Task: estimate the r2SCAN+D3(BJ) result for monoclinic C3H6N2S (space group P21/c) (at 1 GPa) (remark: doubtful: two programs disagree under rVV10).
Answer: ΔV/V0 -5.699 %

Task: estimate the rVV10 result for UCu2 (space group Cmcm).
Answer: mean density of states in a window of roughly ±0.2 eV centred on EF 1.617 states/eV per atom, spin polarisation of the electronic states near the Fermi level 43.51 % and largest atomic spin magnetic moment 1.874 μ_B

Q: What does PBEsol+DMFT give for tetragonal MnFeS2 (space group P-4m2)?
A: The largest long-lived d-shell local moment in the paramagnetic state is 1.933 μ_B, the largest instantaneous d-shell magnetic moment is 2.704 μ_B and the quasiparticle mass renormalisation is 3.499.

Q: What does SevenNet-l3i5 (machine-learned potential) give for hexagonal Ti2MoRuN4 (space group P-6m2)?
A: The lowest zone-centre optic mode frequency (negative when imaginary) is -273.5 1/cm.

Task: estimate the DFT-LDA result for orthorhombic BTe (space group Fmm2).
Answer: calculated minimum direct energy gap 2.207 eV

Task: estimate the DD-RSH-CAM result for triclinic C2H6N10O2 (space group P-1).
Answer: calculated minimum direct energy gap 6.480 eV

Task: estimate the HSE06+D3 result for rhombohedral CAl4Cl6O (space group R3m).
Answer: electron band mass 1.15 m_0

Task: estimate the HISS result for LaAu4Al3 (space group P4/mmm) (on the lattice of LaAu4Ga3).
Answer: bulk modulus B0 101 GPa

Q: What does r2SCAN meta-GGA give for tetragonal ZrFePd2 (space group I4/mmm)?
A: The bulk modulus B0 is 161 GPa.

Q: What does PET-MAD-S 1.6 (machine-learned potential) give for Bi3AsS3 (space group P21/m)?
A: The bulk modulus B0 is 28 GPa.

Q: What does GW (G0W0@r2SCAN) give for S (space group P3221) (+4.5% biaxial strain in the (11-20) plane, other dimensions held)?
A: The calculated minimum direct energy gap is 3.855 eV.

Task: estimate the SevenNet-0 (machine-learned potential) result for orthorhombic Ta4IrCu3 (space group Pmmm) (+0.75% uniaxial strain along [010]).
Answer: strain energy 0.157 meV per atom and uniaxial stress (tension positive) 0.444 GPa

Task: estimate the r2SCAN meta-GGA result for tetragonal MgSc3Cu2 (space group P4/mmm).
Answer: cell volume per atom 19.2 A^3/atom

Q: What does r2SCAN meta-GGA give for hexagonal ZrAgAl (space group P-62m)?
A: The bulk modulus B0 is 122 GPa.

Task: estimate the HSE06 hybrid DFT result for CsHgTlCl6 (space group P312) (+2% uniaxial strain along [11-20]) (remark: doubtful).
Answer: directionally averaged hole effective mass (harmonic mean) 8.710 m_0

Task: estimate the GGA-PBEsol result for cubic PuCo2 (space group Fd-3m) (remark: doubtful).
Answer: bulk modulus B0 131 GPa

Task: estimate the HSE06 hybrid DFT result for trigonal B6NP4As (space group P3m1) (at 10 GPa).
Answer: cell volume per atom 10.4 A^3/atom

Task: estimate the DFT-LDA result for orthorhombic Ir7Pt (space group Fmm2).
Answer: mean density of states in a window of roughly ±0.2 eV centred on EF 1.231 states/eV per atom

Q: What does r2SCAN meta-GGA give for tetragonal Zr5Pt4Au (space group P4/mmm)?
A: The ΔHf is -0.88 eV per atom.

Q: What does r2SCAN meta-GGA give for hafnon (HfSiO4) (-1% biaxial strain in the (001) plane)?
A: The strain energy is 3.232 meV per atom and the mean biaxial stress (tension positive) is -4.574 GPa.

Task: estimate the OFR2 result for rhombohedral Ti2Nb2B3 (space group R-3m).
Answer: ΔHf -0.34 eV per atom

Q: What does r2SCAN meta-GGA give for HgMg4Se2Te3 (space group R3m) (+0.8% uniaxial strain along [11-20])?
A: The cell volume per atom is 31.1 A^3/atom.

Task: estimate the GGA-PBEsol result for Mn3Ir4Ga (space group Pmmm) (remark: doubtful).
Answer: calculated band gap 0.00 eV

Q: What does r2SCAN meta-GGA give for rhombohedral SnSi7 (space group R-3m)?
A: The calculated band gap is 0.00 eV.

Task: estimate the GGA-PBEsol result for monoclinic Ag4Ge2S4TeSe (space group Cm) (-2% biaxial strain in the (001) plane) (remark: doubtful: the gap is so narrow that the bands may be inverted).
Answer: electron band mass 0.08 m_0

Q: What does rVV10 give for triclinic C3F6 (space group P-1) (at 1 GPa)?
A: The lowest zone-centre optic mode frequency (negative when imaginary) is 45.70 1/cm.

Q: What does RPA@r2SCAN give for tetragonal Ir2PtPd (space group P4/mmm)?
A: The ΔHf is 0.15 eV per atom.

Task: estimate the r2SCAN meta-GGA result for BiSbOTe2 (space group Cmc21).
Answer: ρ 7.075 g cm⁻³, average nearest-neighbor distance 2.539 Å, length of lattice vector a 4.090 Å, lattice parameter b 16.49 Å, unit-cell parameter c 8.381 Å and mean first-shell distance ⟨R⟩ for the Te site 3.189 Å

Q: What does GW (G0W0@HSE06) give for β-acetonitrile (C2H3N) (space group Cmc21) (at 4 GPa)?
A: The calculated band gap is 9.96 eV.

Task: estimate the DFT-LDA result for orthorhombic CdTiO3 (space group Pmc21) (remark: doubtful: it includes the strain energy of another functional's geometry).
Answer: total energy with respect to the Pna21 structure 0.17 meV per atom

Task: estimate the LAK result for rhombohedral CdSnO3 (space group R-3c) (remark: doubtful: it includes the strain energy of another functional's geometry).
Answer: ΔHf -1.75 eV per atom

Q: What does GGA-PBEsol give for tetragonal Ti2Ni2Au (space group P4/mbm)?
A: The cell volume per atom is 13.7 A^3/atom.